Calculated properties

With PBEsol, we obtain for the polar Pca2₁ phase of Hf₀.₅Zr₀.₅O₂ with 6.25 cat.% Er and compensating vacancies on 1.56% of O sites ((001) film, +2% biaxial strain, Hf₁₅Zr₁₅Er₂O₆₃ SQS cell, single domain, axis 1 = long axis, axis 3 ∥ P (fluorite reference)) (remark: not checked against measurements) an elastic tensor component C44 of 76 GPa, an elastic tensor component C55 of 61 GPa and an elastic tensor component C66 of 92 GPa.